First-principles data

When TlPb2LaSe4 in P2/m is calculated with r2SCAN shifted to the HSE06 gap+SOC, the index of refraction at 589 nm for light polarized 41° from the c-axis is 4.16, the refractive index n_b at 589 nm is 4.21 and the refractive index at 589 nm in a direction 22° from the a axis is 4.35.
We ran r2SCAN shifted to the HSE06 gap+SOC on BaSr2PbBr8 in Pmmm and found that its refractive index n along [100] at λ = 589 nm is 2.01, its refractive index n_b at 589 nm is 2.02 and its index of refraction for c-polarized light (589 nm) is 2.01.
When C10H9ClO2 in P-1 is calculated with r2SCAN+rVV10 shifted to the HSE06 gap, the RI at 589 nm (vibration direction 27° from b) is 1.56, the index of refraction at 589 nm for light polarized 31° from the c-axis is 1.83 and the refractive index at 589 nm in a direction 42° from the a axis is 2.37.
When C24H24N2O2 in P-1 is calculated with r2SCAN+rVV10 shifted to the HSE06 gap, the RI at 589 nm (vibration direction 42° from b) is 1.60, the index of refraction at 589 nm for light polarized 41° from the c-axis is 2.08 and the index of refraction at 589 nm for light polarized 50° from the c-axis is 2.53.
We ran r2SCAN shifted to the HSE06 gap on La2CuInS5 in Cmc21 and found that its refractive index n along [100] at λ = 589 nm is 3.13, its refractive index n_b at 589 nm is 3.48 and its index of refraction for c-polarized light (589 nm) is 3.08.
We ran r2SCAN shifted to the HSE06 gap on SrErNpO6 in P-31c and found that its refractive index at 589 nm (E ⊥ c) is 2.11 and its index of refraction for c-polarized light (589 nm) is 1.94.
We ran r2SCAN+rVV10 shifted to the HSE06 gap on KCaPuCl6 in P-31c and found that its refractive index at 589 nm (E ⊥ c) is 1.63 and its index of refraction for c-polarized light (589 nm) is 1.60.
We ran r2SCAN+U+rVV10 shifted to the HSE06 gap on MnScCl6 in C2 and found that its index of refraction at 589 nm for light polarized 42° from the c-axis is 1.95, its refractive index n_b at 589 nm is 2.04 and its refractive index at 589 nm in a direction 25° from the a axis is 2.29.
When CsCuS4 in P-1 is calculated with r2SCAN+rVV10 shifted to the HSE06 gap, the RI at 589 nm (vibration direction 35° from b) is 2.11, the index of refraction at 589 nm for light polarized 32° from the c-axis is 2.54 and the refractive index at 589 nm in a direction 19° from the a axis is 2.68.
We ran r2SCAN+rVV10 shifted to the HSE06 gap on CsRb2AlAs2 in Ibam and found that its refractive index n along [100] at λ = 589 nm is 3.18, its refractive index n_b at 589 nm is 2.63 and its index of refraction for c-polarized light (589 nm) is 2.92.
When BaTb2S4 in Pnma is calculated with r2SCAN+rVV10 shifted to the HSE06 gap, the refractive index n along [100] at λ = 589 nm is 2.44, the refractive index n_b at 589 nm is 2.50 and the index of refraction for c-polarized light (589 nm) is 2.48.
We ran r2SCAN shifted to the HSE06 gap+SOC on Bi3ScSe6 in P21/m and found that its refractive index n_b at 589 nm is 4.21, its index of refraction at 589 nm for light polarized 37° from the c-axis is 4.55 and its refractive index at 589 nm in a direction 21° from the a axis is 5.37.
When C28H26N4NiO10 in P-1 is calculated with r2SCAN+rVV10 shifted to the HSE06 gap, the RI at 589 nm (vibration direction 39° from b) is 1.65, the index of refraction at 589 nm for light polarized 49° from the c-axis is 1.71 and the refractive index at 589 nm in a direction 34° from the a axis is 1.92.
When CaBiSc2O6 in R3 is calculated with r2SCAN shifted to the HSE06 gap, the refractive index at 589 nm (E ⊥ c) is 2.61 and the index of refraction for c-polarized light (589 nm) is 2.23.
We ran r2SCAN+rVV10 shifted to the HSE06 gap on SnS2O6F2 in P21/c and found that its refractive index at 589 nm in a direction 32° from the a axis is 1.68, its refractive index n_b at 589 nm is 1.73 and its index of refraction at 589 nm for light polarized 11° from the c-axis is 1.73.
When AgTaO2(SeO3) in Pbcm is calculated with r2SCAN shifted to the HSE06 gap, the refractive index n along [100] at λ = 589 nm is 2.09, the refractive index n_b at 589 nm is 2.05 and the index of refraction for c-polarized light (589 nm) is 2.10.